Calculated properties

1. Mo4AlSi3Ge4 (Imm2, no. 44): r²SCAN density 7.568 g/cm³, mean distance to the nearest neighbour 2.635 Å, lattice constant a 4.611 Å, lattice constant b 9.225 Å, lattice constant c 8.104 Å, mean distance from Al to its 10 nearest neighbours 2.691 Å
2. Zr4S3OH4Br4 (R3m, no. 160): r2SCAN+D3(BJ) density 4.722 g/cm³, mean distance to the nearest neighbour 2.301 Å, lattice constant a 7.006 Å, lattice constant c 19.87 Å, mean distance from S to its 6 nearest neighbours 2.618 Å, mean distance from O to its 6 nearest neighbours 2.238 Å
3. Si2OSe3 (C2/m, no. 12): HSE06+D3 density 3.293 g/cm³, mean distance to the nearest neighbour 2.069 Å, lattice constant a 11.79 Å, lattice constant b 5.467 Å, lattice constant c 10.52 Å, β of the conventional cell 113.2 °
4. Ni8ZnHg5Ge2 (Amm2, no. 38): r²SCAN density 12.28 g/cm³, mean distance to the nearest neighbour 2.550 Å, lattice constant a 6.125 Å, lattice constant b 6.191 Å, lattice constant c 12.00 Å, mean distance from Zn to its 12 nearest neighbours 2.735 Å
5. Sr4Pd2LiCuAs4 (Imm2, no. 44): r²SCAN density 5.517 g/cm³, mean distance to the nearest neighbour 2.740 Å, lattice constant a 4.294 Å, lattice constant b 17.48 Å, lattice constant c 7.487 Å, mean distance from Cu to its 3 nearest neighbours 2.461 Å
6. Tl3AsSe2S (Cm, no. 8): r²SCAN density 7.089 g/cm³, mean distance to the nearest neighbour 2.647 Å, lattice constant a 7.540 Å, lattice constant b 9.904 Å, lattice constant c 6.245 Å, β of the conventional cell 118.1 °
7. Zr2Ru3NiSi2Ge (Amm2): r²SCAN density 8.222 g/cm³, mean distance to the nearest neighbour 2.494 Å, lattice constant a 3.823 Å, lattice constant b 10.72 Å, lattice constant c 6.636 Å, mean distance from Si to its 9 nearest neighbours 2.619 Å
8. LaFePtB2 (F222, no. 22): r²SCAN density 9.290 g/cm³, mean distance to the nearest neighbour 2.302 Å, mean distance from Pt to its 4 nearest neighbours 2.090 Å
9. Sc3RuGa2AlZn2 (Amm2): r²SCAN density 5.654 g/cm³, mean distance to the nearest neighbour 2.587 Å, lattice constant a 4.204 Å, lattice constant b 11.34 Å, lattice constant c 6.569 Å, mean distance from Al to its 6 nearest neighbours 2.602 Å
10. SnPb2Cd2S5 (Cm, no. 8): r²SCAN density 6.366 g/cm³, mean distance to the nearest neighbour 2.704 Å, lattice constant a 12.64 Å, lattice constant b 5.827 Å, lattice constant c 9.037 Å, β of the conventional cell 134.0 °
11. ordered Ag8Si0.5Ge0.5 (C2/m, no. 12): r²SCAN density 9.835 g/cm³, mean distance to the nearest neighbour 2.857 Å, lattice constant a 9.579 Å, lattice constant b 8.631 Å, lattice constant c 8.281 Å, β of the conventional cell 115.7 °
12. ordered Zr1.25Ti0.75O (Cm, no. 8): r²SCAN density 6.258 g/cm³, mean distance to the nearest neighbour 2.222 Å, lattice constant a 10.92 Å, lattice constant b 6.343 Å, lattice constant c 5.086 Å, β of the conventional cell 90.57 °